Calculated properties

Compound & Case & Method & Remark & Absolute difference in E$_{vac}$ between the top and bottom surfaces [eV] \\
\hline
substrate-free HfO$_{2}$ film 8 cation layers thick, cut parallel to the (100) plane of the tetragonal P42/nmc crystal & indexed on a 3.6 × 3.6 × 5.2 Å cell, with 3 × (O replaced by NH) on each face per 37 Å² cell & r2SCAN+rVV10 & not checked against measurements; it may have no barrier to the lower form; sensitive to the arrangement of H; only metastable & 0.00 \\
substrate-free Hf$_{0.5}$Zr$_{0.5}$O$_{2}$ film 5 cation layers thick, cut parallel to the (111) plane of the monoclinic P21/c crystal & Hf and Zr in alternate planes, with 3 H2O taken up on each face per 49 Å² cell & r2SCAN on r2SCAN+rVV10 geometries & not checked against measurements; sensitive to the arrangement of H & 0.04 \\
substrate-free ZrO$_{2}$ film 5 cation layers thick, cut parallel to the (101) plane of the tetragonal P42/nmc crystal & indexed on a 3.6 × 3.6 × 5.2 Å cell, with 2 H2O taken up on each face per 45 Å² cell & r2SCAN on r2SCAN+rVV10 geometries & not checked against measurements; sensitive to the arrangement of H & 0.00 \\